First-principles data

otherwise clean Si(001)-2×1 in which one Ge atom sits in the nearest like top site that has no bond to the site, reaction SiH3* → SiH2* + H* (decomposition of an adsorbed fragment; the group's H moves to a surface Si atom that is three or more bonds from its site, and its Si atom bonds to a surface Ge atom that is two bonds from its site) at the two atoms of one dimer (Si-SiH3 and Si-H), periodic surface cell, 2.36 nm² / HSE06-D3(BJ)//r²SCAN+rVV10 (remark: r2SCAN+rVV10 missed its lab check on barriers; a spin crossing wasn't calculated; a structure isn't fully relaxed) / reaction barrier: 1.01 eV / barrier for the reverse reaction: 1.31 eV
the gas-phase dissociative ionization e⁻ + SiPh(OMe)3 → Si(OMe)3 + Ph⁺ + 2 e⁻ / B2GP-PLYP-D3(BJ)//ωB97X-D3(BJ) (remark: not checked against measurements) / thermodynamic energy threshold E$_{thr}$ at 0 K: 12.78 eV
a-In–Ga–Zn–O with cation ratio In:Ga:Zn = 5:1:3, In atom (neighbours O at 2.12, 2.15, 2.16, 2.21 and 2.31 Å; H at 1.88 Å; nearest metal In at 3.02 Å; 1.88 Å from the defect) at an O vacancy holding two H (charge 0; as two H on metals; the missing O was bonded to 3 In and 1 Zn; nearest metals In at 1.9 Å, In at 2.5 Å, In at 2.5 Å, Zn at 2.6 Å and In at 3.6 Å) / HSE06 ΔSCF on r²SCAN geometries (remark: not checked against measurements; a learned potential made the glass) / In 3d core-level binding energy shift relative to the In average in the defect-free film: -0.64 eV
splitting of Si(OH)$_2$F–CH$_3$ (a cluster mimicking low-k organosilica) at the Si–C bond by OH⁻ under aqueous conditions, 3 additional explicit water molecules, 1 M etchant, associative mechanism / LC-ωPBE-D3(BJ)/SMD//B3LYP-D4 (remark: this method missed its lab check) / ΔG‡ at 25 °C (maximum rise in G from the reactants or any prior minimum): 144.5 kJ/mol / log10(k$_{Eyring}$/s⁻¹) per bond at 25 °C with 1 mol/L etchant: -12.5
isolated neutral Be–Ni atom pair, lowest state found, E(AB) − E(A) − E(B) / scalar-relativistic r²SCAN (remark: not checked against measurements) / interatomic potential at 0.35 Å: 635.2 eV / interatomic potential at 0.4 Å: 450.9 eV / interatomic potential at 0.45 Å: 329.8 eV / interatomic potential at 0.5 Å: 245.0 eV / interatomic potential at 0.6 Å: 136.4 eV / interatomic potential at 0.7 Å: 76.19 eV
gaseous N2 / PBE0-D3(BJ) / N-N distance: 1.09 Å
non-crystalline InGaZnO$_4$, O atom (bonded to 3 In and 1 Zn; 2.91 Å from the defect) at interstitial H (charge -1; as a hydroxyl; nearest metals In at 2.5 Å, In at 2.5 Å, In at 2.6 Å, Zn at 2.9 Å and Ga at 3.1 Å) / LAK on r²SCAN geometries (remark: such values missed their lab check; a learned potential made the glass; metals trap two of the electrons, and in HSE06 such forms are almost never as stable as charge +1; includes a lasting rearrangement of the glass) / ¹⁷O quadrupole coupling C_Q (eQV_zz/h): 2.14 MHz
isolated neutral Mg–Te atom pair, lowest state found, E(AB) − E(A) − E(B) / scalar-relativistic Hartree-Fock (remark: not checked against measurements; the basis may hold a barely bound electron too tightly) / interatomic potential at 0.4 Å: 2241.8 eV
F–H bond scission of HF* to F* + H* over Ru(0001) / rev-vdW-DF2 (remark: not checked against measurements) / reaction energy for separately adsorbed reactants and products: -0.79 eV
Si$_{22}$C$_{22}$O$_{33}$H$_{66}$ model of organosilicate glass (SiCOH) with a methyl-to-silicon ratio of 1, reaction Si-O + HBr → Si-Br + H-O of one molecule with one Si-O bond, site selected as typical, Si–O distance 1.63 Å, first shell of 3 O and 1 C for the attacked Si and 2 Si for the leaving O, Si–O–Si = 130° / r²SCAN+rVV10 (remark: this method missed its lab check on reaction energies; the glass is a bond-switching model) / reaction energy ΔE referenced to the isolated molecule and the bare glass, negative if favorable: 0.39 eV
reaction in water in which the HO$_2$⁻ anion oxidizes the Si–H bond of SiF$_3$-H, stepwise oxidation mechanism, 3 additional explicit waters, etchant concentration 1 mol/L / DLPNO-CCSD(T)/CBS//B3LYP-D4 plus ωB97M-V/SMD solvation (remark: this method missed its lab check) / Gibbs free energy barrier at 25 °C (largest rise from the reactants or any preceding minimum, including off-path minima): 64.8 kJ/mol / log10(k$_{Eyring}$/s⁻¹) per bond at 25 °C with 1 mol/L etchant: 1.4
amorphous SiO2 of ordinary density, built by bond switching, one CH4 molecule, at one cell's lowest site, centred 3.25 Å from the nearest atom of the undisturbed glass, closest contact H to O 2.41 Å / r²SCAN+rVV10 (remark: not checked against measurements; the glass is a bond-switching model) / incorporation energy relative to the isolated gas species (negative if bound): -0.31 eV / ZPE correction to the solution energy: 0.05 eV